Computed values

Crystal	Symmetry	System	Functional	Remark	Result
monoclinic Fe2 Ni3 Pd2	C2/m	under biaxial strain of +1.6% in the (001) plane	PBEsol	-	electronic density of states near the Fermi level (within about 0.2 eV) 0.994 states/eV per atom; spin polarisation in the vicinity of the Fermi level -70.93 %; largest single-site spin moment (m_max) 2.852 μB; strain energy 4.860 meV per atom; average in-plane stress (σxx + σyy)/2 (tensile > 0) 4.033 GPa
rhombohedral B1 Ga4 N4 Sb1	R3m	-	BLYP	-	electronic density of states near the Fermi level (within about 0.2 eV) 0.084 states/eV per atom
tetragonal Cr2 Ta3	I4/mmm	in the unit cell of V3Cr2	r2SCAN+rVV10	-	electronic density of states near the Fermi level (within about 0.2 eV) 0.697 states/eV per atom
orthorhombic Ca1 Ir1 Sn2	Cmcm	shear strain of +3% between the [010] and [001] directions	r2SCAN	-	electronic density of states near the Fermi level (within about 0.2 eV) 0.349 states/eV per atom; strain energy 2.878 meV per atom; shearing stress 1.369 GPa
tetragonal Ba2 Ge1 O6 Ta1	P4/mmm	-	LAK	-	electronic density of states near the Fermi level (within about 0.2 eV) 0.074 states/eV per atom
monoclinic Al1 Ga1 La4 Ru4	C2	under biaxial strain of +1.2% in the (100) plane	r2SCAN	-	electronic density of states near the Fermi level (within about 0.2 eV) 0.436 states/eV per atom; strain energy 1.770 meV per atom; average in-plane stress (σxx + σyy)/2 (tensile > 0) 1.133 GPa
trigonal Al1 In3 N1 Sb3	P3m1	-	HSE06	-	electronic density of states near the Fermi level (within about 0.2 eV) 0.108 states/eV per atom
orthorhombic Ge2 Mo1 Si2 Ti1	F222	-	PBEsol	-	electronic density of states near the Fermi level (within about 0.2 eV) 0.419 states/eV per atom; shear modulus (VRH average) 110.3 GPa; isotropic Young's modulus in the Voigt–Reuss–Hill (VRH) scheme 270.2 GPa; ν_VRH 0.225; longitudinal wave velocity of the polycrystalline aggregate 6.826 km s⁻¹; transverse elastic wave velocity in the polycrystal 4.065 km s⁻¹
orthorhombic Li1 Ni5	Cmmm	-	r2SCAN	-	electronic density of states near the Fermi level (within about 0.2 eV) 0.957 states/eV per atom; spin polarisation in the vicinity of the Fermi level -70.29 %; largest single-site spin moment (m_max) 0.649 μB; energy relative to the P-62m phase -11.64 meV per atom
Ca4Ni4Al	C2/m	+1.5% biaxial strain in the (010) plane	HISS	doubtful	electronic density of states near the Fermi level (within about 0.2 eV) 0.369 states/eV per atom
tetragonal Pt6 Sn1 Ta1	P4/mmm	in the unit cell of TaPt6Ga	TM	-	electronic density of states near the Fermi level (within about 0.2 eV) 0.506 states/eV per atom
tetragonal Co1 Ru1 Sc4	P4/mmm	under biaxial strain of +1.5% in the (001) plane	mTASK	-	electronic density of states near the Fermi level (within about 0.2 eV) 0.278 states/eV per atom; spin polarisation in the vicinity of the Fermi level 80.83 %; largest single-site spin moment (m_max) 1.490 μB
trigonal Cd2 Pt1 Y3	P-3m1	-	PBEsol	-	electronic density of states near the Fermi level (within about 0.2 eV) 0.626 states/eV per atom
tetragonal Br5 Ir1 Rb2	P4/mmm	in the unit cell of Cs2IrBr5	LDA	-	electronic density of states near the Fermi level (within about 0.2 eV) 0.724 states/eV per atom
cubic Cu1 In1 Ir1 Ti1	F-43m	in the unit cell of ZrIrCuIn	r2SCAN	-	electronic density of states near the Fermi level (within about 0.2 eV) 0.843 states/eV per atom; average vF 2.990 10⁵ m/s
tetragonal Ba1 In3 Mg1	I-4m2	3 GPa	r2SCAN	-	electronic density of states near the Fermi level (within about 0.2 eV) 0.292 states/eV per atom
tetragonal Au1 Nb1	P4/mmm	-	v2-sregTM	-	electronic density of states near the Fermi level (within about 0.2 eV) 0.852 states/eV per atom; average vF 5.261 10⁵ m/s
tetragonal Cu6 Ir1 Ni1	P4/mmm	-	PBEsol	-	electronic density of states near the Fermi level (within about 0.2 eV) 0.741 states/eV per atom
orthorhombic Au1 Ni1 Zr2	Pmc21	-	AM05	-	electronic density of states near the Fermi level (within about 0.2 eV) 0.981 states/eV per atom
monoclinic Ge2 Se6 Te1	C2/m	under biaxial strain of +0.8% in the (010) plane	OFR2	-	electronic density of states near the Fermi level (within about 0.2 eV) 0.155 states/eV per atom
hexagonal Al1 Ga1 Rh2 V2	P-6m2	-	r2SCAN	-	electronic density of states near the Fermi level (within about 0.2 eV) 0.515 states/eV per atom
orthorhombic Co2 Ni1 Ru3	Amm2	-	r2SCAN	-	electronic density of states near the Fermi level (within about 0.2 eV) 1.062 states/eV per atom; spin polarisation in the vicinity of the Fermi level -5.40 %; largest single-site spin moment (m_max) 1.831 μB
hexagonal Nb1 Rh3	P63/mmc	-	PBEsol	-	electronic density of states near the Fermi level (within about 0.2 eV) 0.625 states/eV per atom
orthorhombic Al1 B4 Mn2 W1	Pmmm	-	LDA	-	electronic density of states near the Fermi level (within about 0.2 eV) 0.506 states/eV per atom; spin polarisation in the vicinity of the Fermi level 31.01 %; largest single-site spin moment (m_max) 0.876 μB; magneto-crystalline anisotropy energy per atom (positive values indicate an easy axis) -0.002 meV per atom; K_MCA (> 0 for an easy axis) -0.035 MJ/m³; orbital moment m_orb of the most strongly magnetic element 0.002 μB
tetragonal Mo1 Nb2 Ti1	P4/mmm	uniaxial strain ∥ [001]: -0.5%	LDA	-	electronic density of states near the Fermi level (within about 0.2 eV) 1.393 states/eV per atom; average vF 3.859 10⁵ m/s
tetragonal Ga2 Pb1 Rb2 Sn1	P4mm	-	HSE06	doubtful	electronic density of states near the Fermi level (within about 0.2 eV) 0.214 states/eV per atom
monoclinic Co2 Fe1 Rh1	C2/m	-	BLYP	-	electronic density of states near the Fermi level (within about 0.2 eV) 1.296 states/eV per atom; average vF 2.641 10⁵ m/s; spin polarisation in the vicinity of the Fermi level -25.90 %; largest single-site spin moment (m_max) 2.496 μB
tetragonal Au1 Ta2	I4/mmm	-	r2SCAN	-	electronic density of states near the Fermi level (within about 0.2 eV) 0.559 states/eV per atom; average vF 6.085 10⁵ m/s
monoclinic As1 Cs1 Cu1	C2/m	-	HSE06	-	electronic density of states near the Fermi level (within about 0.2 eV) 0.275 states/eV per atom
In4BP5	R3m	on the lattice of Ga4BP5	r2SCAN	-	electronic density of states near the Fermi level (within about 0.2 eV) 0.021 states/eV per atom
orthorhombic Hf1 Mo1 Nb2	Immm	-	r2SCAN	-	electronic density of states near the Fermi level (within about 0.2 eV) 1.050 states/eV per atom; average vF 4.273 10⁵ m/s
CrMn2Pd	Fm-3m	on the lattice of CrMn2Ni	LDA (VWN)	doubtful	electronic density of states near the Fermi level (within about 0.2 eV) 1.228 states/eV per atom; average vF 2.284 10⁵ m/s; spin polarisation in the vicinity of the Fermi level -23.43 %; largest single-site spin moment (m_max) 2.823 μB